Within ωB97M-V/SMD//B3LYP-D4 with 12 explicit outer waters, [Pd(H2O)4]²⁺(aq) + C6H5N3(aq) ⇌ [Pd(C6H5N3)(H2O)3]²⁺(aq) + H2O (ligand, in any protonation state: benzotriazole) (remark: this method missed its lab check; the method's mean absolute error on like measurements is 1.8 log units; a structure keeps a stray imaginary mode) is found to have a common logarithm of the equilibrium binding constant at 25 °C of 7.8 and a standard Gibbs free energy of reaction at 25 °C of -44.7 kJ/mol.
the reaction MoH2Cp2(g) + 4/3 (CH3)2NNH2(g) → Mo(s) + 2 cyclo[CH2CH2CH2CHCH](g) + 4/3 CH3NCH2(g) + 2/3 N2(g) was studied in r²SCAN+rVV10//rev-vdW-DF2 (remark: this method missed its lab check, putting depositions too far uphill), where its ZPE-uncorrected reaction energy (electronic energies only) equals -1.34 eV, its Gibbs reaction energy at 200 °C, all gases at 1 bar each equals -2.73 eV, its Gibbs reaction energy at 300 °C, all gases at 1 bar each equals -3.02 eV and its Gibbs reaction energy at 400 °C, all gases at 1 bar each equals -3.30 eV.
An O atom (bonded to 4 In; 3.44 Å from the defect) at an O vacancy (charge 0; the missing O was bonded to 2 In and 1 Ga; nearest metals In at 1.7 Å, In at 1.8 Å, Ga at 2.2 Å, In at 3.6 Å and Zn at 3.8 Å) in amorphous 10:1:1 indium-gallium-zinc oxide was studied in r2SCAN (remark: such values missed their lab check; a learned potential made the glass; it may ionize in a larger cell), where its electric quadrupole coupling constant C_Q of the O-17 nucleus equals -2.98 MHz and its EFG asymmetry parameter η equals 0.11.
Within RPBE//r²SCAN+rVV10, the reaction 1/2 N2(g) → N(surface) on Ge(100)-p(2×2) + 9.4 N/nm², adsorbed on the bare buckled-dimer surface (1.28 nm² cell) (remark: r2SCAN+rVV10 missed its lab check on metals; a rebuilt layer, which a real surface needn't reach) is found to have a ΔEr averaged over coverage from 0 to this value of 0.54 eV and a ΔEr averaged over the coverage interval starting at 6.2 nm⁻² and ending at this coverage of 0.56 eV.
wurtzite-structure AlN containing 16.7 at.% calcium and 16.7 at.% zirconium relative to total cations ((0001) film at -2% biaxial strain, one quasi-random Al32Ca8Zr8N48 cell) was studied in HSE06 on r²SCAN+rVV10 geometries (remark: this method missed its lab check), where its computed bandgap energy (counting any defect levels) equals 2.7 eV.
Within r2SCAN, the P-4m2 phase of Si3Ge with indium substituted for 1.04% of its silicon atoms (3.8×10²⁰ dopants per cm³) (ordered alloy, periodic array of neutral dopants, site beside 2 Si and 2 Ge, at the undoped r2SCAN lattice, site symmetry mm2, no spin-orbit coupling) (remark: not checked against measurements; another form is close in energy, and other methods may prefer it) is found to have a valence band maximum minus Fermi energy for the pristine crystal with an equal number of holes in the rigid-band picture of 0.187 eV and a D(EF) for rigid bands of the pure host at matched hole density of 3.4e+21 per eV per cm³.
Within ωB97M-V//ωB97X-D3(BJ), the removal of one chlorine atom from an isolated PtCl2(CO) molecule to leave PtCl(CO) (remark: not checked against measurements) is found to have a bond dissociation energy (BDE) at 0 K of 2.39 eV.
gaseous Al(C2H5)2(MeCp) (10 Pa in 100 Pa of N2) was studied in unimolecular rate theory on PBE0-D3(BJ) (remark: the same calculation in ωB97M-V missed its lab check on main-group rates), where its log10 of the total unimolecular decomposition rate constant in s⁻¹ at 100 °C, one-step channels equals -9.1, its log10 of the total unimolecular decomposition rate constant in s⁻¹ at 200 °C, one-step channels equals -4.4, its log10 of the total unimolecular decomposition rate constant in s⁻¹ at 300 °C, one-step channels equals -1.4, its log10 of the total unimolecular decomposition rate constant in s⁻¹ at 400 °C, one-step channels equals 0.8 and its temperature at which the total single-step unimolecular decomposition rate constant reaches 0.01 s⁻¹ equals 275 °C.
Within r²SCAN+rVV10, a surface Co atom (bonded to 7 Si, and to C of the adsorbate; 0.4 Å below the adsorbate-free surface's top heavy atom) beside reacted EtCOOH (split into C3H5O (on Co and Si) and OH (on Si)) on pristine CoSi2(111) terminated by a complete Si–Co–Si triple layer (coverage 0.91 per nm²) (remark: other products may be lower) is found to have a smallest bond length d(Co–Si) of 2.26 Å, a longest Co–Si bond of 2.45 Å and a distance from surface Co to the bonded C atom of the adsorbate of 1.87 Å.
the gas-phase dissociative ionization e⁻ + Zn(SMe) → Zn⁺ + SMe + 2 e⁻ was studied in PBE0-D3(BJ)//ωB97X-D3(BJ) (remark: not checked against measurements), where its thermochemical onset at 0 K equals 10.31 eV.
As on the Ge site in rutile GeO2 (P42/mnm) (charge +1, no free-carrier scattering, 1e20 defects/cm³) was studied in r²SCAN + T-matrix and Boltzmann transport (remark: this method missed its lab check on dopants that give free carriers; the defect's scattering is probably a little low; the change in the bonds probably reaches beyond the atoms calculated), where its ⟨τph-def⁻¹⟩ at 1.5 THz (IFC perturbation only) equals 0.037 ns⁻¹, its ⟨τph-def⁻¹⟩ at 2 THz (IFC perturbation only) equals 0.12 ns⁻¹, its ⟨τph-def⁻¹⟩ at 3 THz (IFC perturbation only) equals 0.77 ns⁻¹, its ⟨τph-def⁻¹⟩ at 4 THz (IFC perturbation only) equals 3.4 ns⁻¹, its ⟨τph-def⁻¹⟩ at 6 THz (IFC perturbation only) equals 18 ns⁻¹ and its ⟨τph-def⁻¹⟩ at 8 THz (IFC perturbation only) equals 23 ns⁻¹.
Within r²SCAN + harmonic transition-state theory, C migration by the interstitial mechanism in Ru (P63/mmc) (in the fastest direction, along [001], under 1 bar each of CH4 and H2, as if the solution stayed dilute and no compound formed) (remark: this method missed its lab check on diffusivities) is found to have a log₁₀[Φ/(atoms m⁻¹ s⁻¹)] at 100 °C of -27.0, a log₁₀[Φ/(atoms m⁻¹ s⁻¹)] at 400 °C of -2.5 and a log₁₀[Φ/(atoms m⁻¹ s⁻¹)] at 800 °C of 9.1.
An In atom (bonded to 4 O; to 5 O without the defect; 3.24 Å from the defect) at interstitial H (charge -1; as a hydroxyl; nearest metals Zn at 2.7 Å, In at 2.7 Å, Ga at 3.0 Å, Ga at 3.1 Å and In at 3.2 Å) in low-density non-crystalline InGaZnO4 (mass density 5.24 g/cm³) was studied in r2SCAN (remark: such values missed their lab check, which had only other elements; a learned potential made the glass; metals trap two of the electrons, and in HSE06 such forms are almost never as stable as charge +1; includes a lasting rearrangement of the glass), where its C_Q (e²qQ/h) of ¹¹⁵In equals -169 MHz and its EFG asymmetry parameter η equals 0.29.
wurtzite-structure Al0.67Sc0.33N containing 8.33 at.% calcium and 8.33 at.% hafnium relative to total cations (stress-free, one quasi-random Al24Sc16Hf4Ca4N48 cell) was studied in r²SCAN+rVV10, where its average effective coordination number of Al equals 3.9, its mean bond length at Al sites equals 1.914 Å, its average effective coordination number of Sc equals 4.0, its mean bond length at Sc sites equals 2.094 Å, its average effective coordination number of Hf equals 4.1 and its mean bond length at Hf sites equals 2.068 Å.
Within HSE06, Al on In's site near the interface of amorphous Al2O3 on bixbyite In2O3(001) (1.1 Å into the bixbyite In2O3 from interface 1) (remark: one site in one model; shallow levels aren't counted) is found to have an energetically favored charge state for a Fermi energy at the top of the bixbyite In2O3 valence band of 2 e and a charge state of lowest formation energy with EF at the CBM of In2O3 in the bixbyite structure of 0.00 e.
Within r²SCAN ΔSCF on r²SCAN+rVV10 geometries, an N atom (bonded to 2 C and Hf) of intact adsorbed HfCp(NMe2)3 on clean (-111)-oriented monoclinic ZrO2 surface (coverage 0.75 per nm²) (remark: not checked against measurements) is found to have a nitrogen 1s binding energy relative to that of N bonded to 2 C and one Hf in cyclopentadienyl tris(dimethylamino)hafnium vapour of -0.48 eV, a N 1s core-level shift in the initial-state approximation, referenced to N bonded to 2 C and Hf in gaseous tris(dimethylamido)cyclopentadienylhafnium of 0.63 eV and a final-state component of the N 1s CLS vs N bonded to 2 C and Hf in HfCp(NMe2)3(g) of -1.11 eV.
The reaction Zr-O + H2O → Zr-OH + H-O of one molecule with one Zr-O bond in amorphous Zr2Al2O7 (at one 2.38 Å bond picked as typical, with the attacked Zr bonded to 7 O, and the leaving O to 1 Al and 3 Zr at angles of 87°, 90° and 129° to the bond) was studied in PBE0-D3(BJ) on r²SCAN+rVV10 geometries (remark: a learned potential made the glass), where its computed band gap at Γ of the host cell before the molecule is added equals 5.81 eV.
ZnO (P63mc) with Y on 2.78% of the Zn sites (1.2×10²¹ cm⁻³) (periodic array of neutral dopants, at the undoped r2SCAN lattice, no spin-orbit coupling) was studied in TASK on r²SCAN geometries (remark: the same calculation in HSE06 missed its lab check), where its computed doping-induced band gap change between the host-like band edges equals -0.004 eV.
Within HSE06-D3(BJ)//r²SCAN+rVV10 with a ωB97M-V cluster correction, the etch step (*Ge)(*GeH)(*Si)Si(OH) + HF(g) + H2O(g) → (*GeH)(*Si)SiF(OH) + *GeH + H2O(g) (HF breaking the Si-Ge back bond, with H2O as the proton's relay) on Si0.5Ge0.5(100) fully covered by OH–Si–Ge–H dimers, with the adsorbates on alternating sides of the row (at the Si that starts bonded to O at 1.66, Si at 2.36, Ge at 2.39 and Ge at 2.47 Å, whose 2.39 Å bond breaks, 1.22 nm² cell) (remark: r2SCAN+rVV10 missed its lab check on barriers; one random arrangement of the alloy) is found to have a reaction barrier measured from the adsorbed initial state of 2.24 eV, a barrier height relative to the separated reactants of 1.12 eV and an activation energy of the reverse reaction starting from the adsorbed products of 2.29 eV.
Within HSE06 ΔSCF on r²SCAN+rVV10 geometries, a C atom (bonded to H and 2 C; one of 4 alike) of intact adsorbed benzotriazole on dehydrated amorphous SiO2 with strained, exposed Si sites and 1.4 free OH/nm² (coverage 0.69 per nm²) (remark: its lab check passed, but had no case like this; one small patch, and a learned potential made the glass; the surface is metastable, as it has a lower form) is found to have an EB(C 1s) (adsorbate-free surface E_vac = 0, calibrated to one experimental line) of 291.43 eV.
Within transition-state theory on rev-vdW-DF2 on r²SCAN+rVV10 geometries, one Cl2 molecule in a-Si4O5N2 (remark: not checked against measurements; a learned potential made the glass; for the intact gas, which may also react with the glass; uncertain by an order of magnitude or more; a real film may be far more permeable) is found to have a dilute-gas permeability at 25 °C (log10 of the value in mol/(m s Pa), median of 5 cells) of -62.1, a dilute-gas permeability at 200 °C (log10 of the value in mol/(m s Pa), median of 5 cells) of -45.3, a dilute-gas permeability at 400 °C (log10 of the value in mol/(m s Pa), median of 5 cells) of -36.7 and a dilute-gas permeability at 900 °C (log10 of the value in mol/(m s Pa), median of 5 cells) of -27.9.
Within rev-vdW-DF2, an adlayer of SiH3 on Si/Ti-terminated Ti5Si3(0001) (1.44 nm² cell) (remark: the program warned about an electronic state) is found to have a work function of the adsorbate-covered surface at 6.3 per nm² of 4.49 eV and a mean net charge per adsorbate from Bader analysis, coverage 6.3 per nm² of -0.49 e.
An O atom (bonded to 2 In and 2 Zn; 2.55 Å from the defect) at an O vacancy holding one H (charge -1; as H on metal; the missing O was bonded to 3 In and 1 Zn; nearest metals Zn at 1.9 Å, In at 2.2 Å, In at 2.6 Å, In at 3.1 Å and Zn at 3.7 Å) in amorphous 1:1:2 indium-gallium-zinc oxide was studied in HSE06 on r²SCAN geometries (remark: such values missed their lab check; a learned potential made the glass; metals trap two of the electrons, and in HSE06 such forms are almost never as stable as charge +1; includes a lasting rearrangement of the glass), where its electric quadrupole coupling constant C_Q of the O-17 nucleus equals 1.92 MHz.
Within r²SCAN+rVV10, the band of the O-H stretch of hydrogen-bonded OH2 bonded to Ga (the 4th highest in wavenumber of 5 such; 2 modes per cell) on GaN(0001), with OH on three in four of the top Ga atoms and H2O on the rest (1.0 nm² cell) (remark: the slab has an unscreened polarization field) is found to have a mean harmonic wavenumber weighted by IR intensity of 2795 1/cm and a ν̃_harm with H replaced by ²H of 2043 1/cm.
a slab model of the orthorhombic Pca21 HfO2 (110) surface (free-standing, 8 cation layers) (polar axis c, with 3 NH3 taken up on each face per 36 Å² cell) was studied in r²SCAN+rVV10 (remark: not checked against measurements), where its expansion (+) or contraction (−) of the 1–2 cation layer spacing relative to bulk (numbering starts at the outermost layer, both faces averaged) equals -5.8 %, its expansion (+) or contraction (−) of the 2–3 cation layer spacing relative to bulk (numbering starts at the outermost layer, both faces averaged) equals 2.1 %, its expansion (+) or contraction (−) of the 3–4 cation layer spacing relative to bulk (numbering starts at the outermost layer, both faces averaged) equals -1.5 % and its expansion (+) or contraction (−) of the 4–5 cation layer spacing relative to bulk (numbering starts at the outermost layer, both faces averaged) equals 0.8 %.
O⁺ fragment ion production via e⁻ + CH2CHO → C2H3 + O⁺ + 2e⁻ in the gas phase (parent molecule: vinoxy radical) was studied in ωB97M-V//ωB97X-D3(BJ) (remark: not checked against measurements; unsure, as CCSD(T) disagrees), where its thermochemical onset at 0 K equals 19.30 eV.
The reaction SiF4(g) → SiF3* + F* (dissociative adsorption) at two neighbouring atoms of a step's edge (bare C and bare C) on otherwise H-terminated 4H-SiC(0001) with bilayer steps (2.62 nm² cell) was studied in r²SCAN+rVV10, where its zero-point vibrational energy (ZPVE) correction to the barrier height, measured from the adsorbed state equals -0.03 eV, its ZPE contribution to the saddle-point energy relative to the separated reactants equals -0.02 eV, its change in the pre-reaction adsorption energy on including ZPE equals 0.01 eV and its zero-point correction to ΔE_rxn, from the separated reactants to the product equals 0.05 eV.
Within ωB97X-D3(BJ), gaseous B(OEt)3 (name: triethoxyborane (TEB)) is found to have a zero-point energy of 6.000 eV.
Within RPBE//rev-vdW-DF2, dmap adsorbed on Cu(111) (dmap: 1-dimethylamino-2-propoxide) (remark: the same calculation in rev-vdW-DF2 missed its lab check) is found to have a formation energy referenced to gas-phase CH4, H2O, NH3 and H2 of 6.39 eV.
Within optB88-vdW//rev-vdW-DF2, CH2CH* + O* -> CH2C* + OH* on Ir (111) (remark: the same calculation in rev-vdW-DF2 missed its lab check) is found to have an activation energy relative to the separately adsorbed reactants of 1.32 eV.
Within r²SCAN+rVV10, polar orthorhombic (Pca21) Hf0.5Zr0.5O2 with La on 6.25% of the cation sites and compensating vacancies on 1.56% of the O sites ((001) film at +3% biaxial strain, one quasi-random Hf15Zr15La2O63 cell) is found to have a volume/cation of 35.68 Å^3, an average polar distortion amplitude per anion, measured from the fluorite positions of 0.228 Å and a mean biaxial stress (tension positive) of 10.0 GPa.
Hydrogen displaced off-center from the nickel lattice site in Ni2Si (Pnma) (the 4c Ni site whose nearest neighbor is Si at 2.29 Å) was studied in PBEsol (remark: not checked against measurements), where its E_f − E_f,min for H sites, Ni-rich limit bounded by zero native defect formation energy equals 1.46 eV, its E_f − E_f,min for H sites, Si-rich limit bounded by zero native defect formation energy equals 0.02 eV and its formation energy relative to the most stable H site, at the midpoint of the chemical potential range equals 0.38 eV.